First-principles data

[r2SCAN, by a search for non-collinear orders] Nb2V4O9 [P31]: net moment with spins free to turn = 0.00 μB per formula unit
[r2SCAN+U, by a search for non-collinear orders] Mn8CaO16 [#7]: net moment with spins free to turn = 0.00 μB per formula unit
[r2SCAN, by a search for non-collinear orders] LaO(O2) [Cmcm]: net moment with spins free to turn = 0.00 μB per formula unit
[r2SCAN+U, by a search for non-collinear orders] NiZn2O3 [#164]: net moment with spins free to turn = 0.00 μB per formula unit
[r2SCAN+U, by a search for non-collinear orders] RhFeO3 [#161]: net moment with spins free to turn = 0.00 μB per formula unit
[r2SCAN+rVV10, by a search for non-collinear orders] MnAl2Te4 [P-3m1]: net moment with spins free to turn = 0.00 μB per formula unit
[r2SCAN+U, by a search for non-collinear orders] RhFeCa3O6 [#167]: net moment with spins free to turn = 0.00 μB per formula unit
[r2SCAN, by a search for non-collinear orders] Li2AcV2O6 [P4/mmm]: net moment with spins free to turn = 0.00 μB per formula unit
[r2SCAN+U+rVV10, by a search for non-collinear orders] FeI [#216]: net moment with spins free to turn = 0.00 μB per formula unit
[r2SCAN+U+rVV10, by a search for non-collinear orders] Mn3C6N8S3 [P-6]: net moment with spins free to turn = 0.00 μB per formula unit
[r2SCAN+U, by a search for non-collinear orders] Rh5InFe6O18 [#162]: net moment with spins free to turn = 0.00 μB per formula unit
[r2SCAN+U+rVV10, by a search for non-collinear orders] WFeO4Cl [#129]: net moment with spins free to turn = 0.00 μB per formula unit
[r2SCAN+U, by a search for non-collinear orders] Fe3CuO6 [#206]: net moment with spins free to turn = 0.00 μB per formula unit
[r2SCAN, by a search for non-collinear orders] Mn2MgLiGe2 [#99]: net moment with spins free to turn = 3.66 μB per formula unit
[r2SCAN+U, by a search for non-collinear orders] BeCu2O3 [#119]: net moment with spins free to turn = 0.00 μB per formula unit
[r2SCAN+U, by a search for non-collinear orders] MoFe3O6 [#146]: net moment with spins free to turn = 2.00 μB per formula unit